Calculated properties

SevenNet-l3i5 (machine-learned potential) predicts that layered perovskite K2ZnF4 (remark: without LO-TO splitting) has a highest optical phonon frequency at Γ of 385 cm^-1. PBEsol gives L12 YPt3 (space group Pm-3m) (remark: without LO-TO splitting) a highest optical phonon frequency at Γ of 203 cm^-1. PBEsol gives zinc-blende CdSe (space group F-43m) (remark: without LO-TO splitting) a highest optical phonon frequency at Γ of 167 cm^-1. Measurements on it find a zone-centre TO phonon of 169 cm⁻¹ (zincblende, 300 K). PET-OMat-S (machine-learned potential) predicts that GaAl2As2Sb (space group I-4m2, no. 119) (remark: without LO-TO splitting) has a highest optical phonon frequency at Γ of 353 cm^-1.